First-principles data

compound & symmetry & system & theory & remark & result \\
\hline
HfSn2Se6 & C2/m & - & r²SCAN+D3(BJ) & - & formation energy -0.8 eV per atom \\
RuRh$_{3}$ & P$\bar{6}$m2, No. 187 & - & RPA@r²SCAN & doubtful: it includes the strain energy of another functional's geometry & formation energy 0.0 eV per atom \\
K$_{3}$AuC$_{4}$N$_{4}$ & R3c, No. 161 & - & PET-OMat-S (machine-learned potential) & - & elastic constant C44 3.39 GPa; Poisson's ratio (Hill average) 0.436; longitudinal speed of sound in a polycrystal 2.844 km/s; transverse speed of sound in a polycrystal 0.956 km/s; elastic Debye temperature 117.7 K \\
InAlO3 & R-3 & - & HSE06 & - & theoretical smallest direct gap 4.548 eV \\
LaRuAs2 & R-3m & - & PET-MAD-S 1.6 (machine-learned potential) & - & elastic constant C44 52.14 GPa; Poisson's ratio (Hill average) 0.324; longitudinal speed of sound in a polycrystal 4.123 km/s; transverse speed of sound in a polycrystal 2.102 km/s; elastic Debye temperature 256.8 K \\
In2B2P3As & R3m & - & r2SCAN & without LO-TO splitting & highest zone-center phonon frequency 733 cm⁻¹ \\
Li2ZnGeS4 & I-42m, No. 121 & - & vdW-DF-cx & - & formation energy -1.0 eV per atom \\
Sr$_{2}$ThCu$_{2}$S$_{5}$ & C2/m, No. 12 & - & HSE06 & - & formation energy -1.7 eV per atom \\
Nb6InSn & Pm-3 & -1% uniaxial strain along [001] & optB88-vdW & - & theoretical band gap 0.0 eV \\
CsSrH$_{2}$F & P4/mmm, No. 123 & - & HSE06 & without LO-TO splitting & highest zone-center phonon frequency 1019 cm⁻¹ \\
La$_{2}$InFeO$_{6}$ & R$\bar{3}$, No. 148 & on the lattice of La2GaFeO6 & optB86b-vdW & - & theoretical band gap 0.0 eV \\
Li2MgTiSe4 & P2/m & - & PBEsol & - & shear modulus (Hill average) 27.17 GPa; Young's modulus (Hill average) 68.72 GPa; Poisson's ratio (Hill average) 0.265; longitudinal speed of sound in a polycrystal 4.385 km/s; transverse speed of sound in a polycrystal 2.480 km/s; elastic Debye temperature 308.3 K \\
TiCrRu5Ir & Amm2, No. 38 & - & r2SCAN & - & lattice constant a 3.768 Å; lattice constant b 7.621 Å; lattice constant c 7.600 Å; density 12.13 g/cm³; mean distance to the nearest neighbour 2.596 Å; shortest distance from Cr to its first shell of neighbours 2.556 Å \\
SrYO$_{4}$ & Cm, No. 8 & - & HSE06 & doubtful: a missing or small moment may come from starting with too little spin, or none; without LO-TO splitting & highest zone-center phonon frequency 1225 cm⁻¹ \\
B2Ga4As3Sb3 & P3m1 & - & PET-OMat-S+D3(BJ) (machine-learned potential) & - & formation energy 0.2 eV per atom \\
TaZrWSi6 & Fmm2 & - & r2SCAN & - & electron-phonon coupling constant λ 0.347; electrons' mean free path at 300 K 9.532 nm \\